PdAu₂Bi₂Sb₂ (space group C2/m); r2SCAN+rVV10; absolute value of the nuclear quadrupole coupling constant of gold 183 MHz; highest zero-field quadrupole resonance frequency of the Au nuclei 92.7 MHz